First-principles data

fcc Cu Σ5(310)[001] symmetric tilt grain boundary with substitutional Bi, GB area per Bi atom 0.20 nm², pulled perpendicular to the GB at 0 K with Poisson contraction suppressed, GBs spaced 12 Å apart in a 40-site bicrystal of minimum transverse size 3.6 Å, strain referred to the length L$_{0}$ of the pure bicrystal by r²SCAN → distance between the Cu-Cu neighbours that the load stretches most (at the highest stress) 3.36 Å, radius of the largest void, to the nearest nucleus (at the highest stress) 2.1 Å, largest lateral slip between neighbouring atoms (at the highest stress) 0.2 Å